At the DFT (LDA) level, orthorhombic Co1 Mg1 Sn2 (Cmcm) (in the MgIrSn2 lattice) shows a calculated band gap of 0.00 eV. At the DFT-HSE06 level, orthorhombic Al1 Se4 W1 (Pmmm) shows a calculated band gap of 0.00 eV. At the DFT-PBEsol level, Mg8SSe7 (P3m1) (-3% biaxial strain in the (0001) plane) shows a calculated band gap of 2.52 eV. At the HSE06+D3(BJ) level, Ti3S2Se4 (P3m1) shows a calculated band gap of 0.00 eV. At the PBE0@PBE level, monoclinic Hf1 O4 Sn1 (Cc) shows a calculated band gap of 6.35 eV. At the DFT-r2SCAN level, SrCaMg4O6 (C2/m) (+0.5% biaxial strain in the (001) plane) shows a calculated band gap of 4.05 eV. At the GW (G0W0@PBEsol) level, rhombohedral Al1 In5 N7 Y1 (R3m) (+1% equibiaxial strain in (0001)) shows a calculated band gap of 1.10 eV. At the DFT-HSE06 level, trigonal Cr1 Cs1 O6 S1 (P312) shows a calculated band gap of 1.89 eV. At the WC level, hexagonal zirconium monotelluride (P-6m2) (uniaxial strain ε = +3% along [1-100]) shows a calculated band gap of 0.00 eV. According to HSE06@PBE, tetragonal Ba2 Cd1 N2 (I4/mmm) has a calculated band gap of 1.14 eV. According to PBEsol+D3, orthorhombic Be1 Se2 (Pnnm) (at a pressure of 2 GPa) has a calculated band gap of 0.00 eV. According to DFT-r2SCAN, antifluorite Mg2Ge (Fm-3m) (+2% uniaxial strain along [001], other dimensions held) has a calculated band gap of 0.38 eV. Measurements on unstrained Mg2Ge (Fm-3m) find a band gap of 0.57 eV (0 K, indirect). According to DFT-PBEsol, Hg4SeS3 (Cmmm) (on the lattice of Pb4SeS3) has a calculated band gap of 0.00 eV. At the sX-LDA level, tetragonal F6 Sr2 Zn1 (I4/mmm) shows a calculated band gap of 7.45 eV. According to DFT-HSE06, rhombohedral Cr1 Ge1 Mn2 S6 (R3) has a calculated band gap of 0.00 eV. According to DFT (LDA), tetragonal N1 Pd1 S1 Sc1 (P4/mmm) (in the ScNiNS lattice) has a calculated band gap of 0.00 eV. According to DFT-HSE06, rock-salt barium sulfide (Fm-3m) (+1.6% equibiaxial strain in (111)) has a calculated band gap of 3.09 eV. Experimentally, unstrained BaS (Fm-3m) has a band gap of 4.0 eV. At the DFT-HSE06 level, FeCo10Ni (Pmm2) (at 15 GPa) shows a calculated band gap of 0.00 eV. According to HISS, WAu5 (Cmmm) has a calculated band gap of 0.00 eV. According to mTASK, rhombohedral tungsten hexachloride (R-3) (+2.25% shear deformation between [1-100] and [11-20]) has a calculated band gap of 2.53 eV. According to HSE03, NbMo3 (Immm) has a calculated band gap of 0.00 eV. At the r²SCAN+rVV10 level, Pb3SnS4 (Pmm2) (-1.2% uniaxial strain along [010]) (remark: doubtful: the gap is so narrow that the bands may be crossed or inverted) shows a calculated band gap of 0.12 eV. At the B1WC level, monoclinic C6H14Cl4CoP2 (P21/c) shows a calculated band gap of 3.77 eV. According to DFT-HSE06, Mg2GeO4 (P-3m1) has a calculated band gap of 5.32 eV. In experiments on Mg2GeO4 (spinel, Fd-3m), the optical gap is 5.1 eV (film, spectroscopic ellipsometry). At the GFN1-xTB (tight binding) level, monoclinic Mo2 S6 Ti1 (Cm) (+2% equibiaxial strain in (100), other strain components zero) (remark: doubtful: the gap is so narrow that the bands may be crossed or inverted) shows a calculated band gap of 0.14 eV. According to HSE06+D3(BJ), Zr2GePTe2 (P-4m2) has a calculated band gap of 0.00 eV. At the vdW-DF-cx level, tetragonal Hg1 Pb3 Te4 (P4/mmm) (at a pressure of 2 GPa) shows a calculated band gap of 0.00 eV. According to DFT-HSE06, monoclinic Br4 Cu1 In1 (C2/m) (remark: doubtful: the differences between the cells may be largely numerical noise or rounding) has a calculated band gap of 1.01 eV. At the PBEsol0 level, trigonal Pb3 S1 Se2 (P-3m1) (+0.75% equibiaxial strain in (0001)) shows a calculated band gap of 1.14 eV. According to DFT-HSE06, monoclinic O6 Pb2 Sc1 Ta1 (P21/c) (at a pressure of 6 GPa) has a calculated band gap of 3.67 eV. At the DFT-PBEsol level, cubic Co6 Ta1 Ti1 (Fm-3m) shows a calculated band gap of 0.00 eV. At the DFT-HSE06 level, L12 Ag3In shows a calculated band gap of 0.00 eV.